Computed values

| crystal | symmetry | system | theory | remark | N_p↑ − N_p↓ in the atom's PAW sphere [electrons] |
|---|---|---|---|---|---|
| rutile TiO2 | P42/mnm | Fe on Ti's site, charge +2, spin 2, about Cs symmetry, nucleus: O with 1 Fe at 1.90 Å and 2 Ti at 2.21 to 2.23 Å, 1.9 Å from the atom with the most spin | DFT-HSE06 | - | 0.663 |
| monoclinic hafnium(IV) oxide | P2₁/c | substitutional In impurity at the Hf site, charge +1, spin 1, about C1 symmetry, nucleus: O with 3 Hf at 2.04 to 2.16 Å, 2.65 Å from the atom with the most spin | DFT-HSE06 | a lower, rearranged state exists | 0.076 |